crystal; symmetry; theory; remark; ΔH_mix relative to In5CN4 (I4/m) and In5CP4 (I4/m) [meV per atom]
CIn5N2P2; No. 12; DFT (PBEsol); doubtful: the cell and its end members may not have kept one structure; 115.0